DFT results

Formula, System, Functional, Remark, Mean internuclear distance r of the bonds taking part in the stretch [Å], Axial component of the bond's Cartesian interatomic force constant [eV/Å²], Relative weight of the specified vibration in the band [%]
(101)-oriented alpha-cristobalite SiO2 with 4.9 Q3 Si-OH surface sites per nm², "band of the Si-O stretch of OH bonded to Si (one mode per cell) at the reacting site after the step B-O-H* + Hf(NMe2)4 → B-O-Hf(NMe2)3* + HNMe2 (earlier: BCl3 binds at O-H and loses Cl as HCl, then H2O replaces the grafted group's Cl with OH, releasing HCl (twice)), cell area 1.6 nm²", r2SCAN+rVV10, the product may have lower forms, 1.608, 29.4, 67